Simulation summary

Calculations on the (11-20) surface plane of In3Al2P4Sb (No. 160) (8.3 Å thin film) with mBEEF (remark: doubtful: it includes the strain energy of another functional's geometry) yield a surface energy of 0.64 J/m².
Calculations on the (100) surface plane of LaBiTe (No. 62) (4.0 Å thin film) with r²SCAN+SOC yield a surface energy of 0.83 J/m².
Calculations on the (010) surface of Ba2ThCu2S5 (C2/m) (4.1 Å film) with r²SCAN+SOC (remark: doubtful: it includes the strain energy of another functional's geometry) yield a surface energy of 0.62 J/m².
Calculations on the (001) surface plane of HfCrP (No. 62) (11.2 Å thin film) with PBEsol yield a surface energy of 2.44 J/m².
With PBEsol, we obtain for the (010) surface plane of LaY2RhPd2Sn3 (No. 38) (19.4 Å thin film) a surface energy of 1.37 J/m².
With LDA, we obtain for the (110) surface plane of Ru4RhPt3 (No. 99) (9.5 Å thin film) (remark: doubtful: it includes the strain energy of another functional's geometry) a surface energy of 3.29 J/m².
Calculations on the (10-11) surface of HfCu2 (P6/mmm) (15.6 Å film) with PBEsol yield a surface energy of 1.89 J/m².
Calculations on the (100) surface plane of MnCo4Ni8 (No. 12) (11.7 Å thin film) with MEAM (force field) yield a surface energy of 2.10 J/m².
With r2SCAN, we obtain for the (100) surface plane of Ta3Mo (No. 51) (4.6 Å thin film) a surface energy of 2.74 J/m².
Calculations on the (100) surface plane of GdCuGa3 (No. 107) (4.1 Å thin film) with HSE12 (remark: doubtful: it includes the strain energy of another functional's geometry) yield a surface energy of 1.16 J/m².
With PET-OMat-S (machine-learned potential), we obtain for the (101) surface of Ti3PdNi2 (P4/mmm) (10.8 Å film) a surface energy of 1.87 J/m².
With LDA, we obtain for the (100) surface plane of V7Si (No. 139) (8.4 Å thin film) (remark: doubtful: it includes the strain energy of another functional's geometry) a surface energy of 2.76 J/m².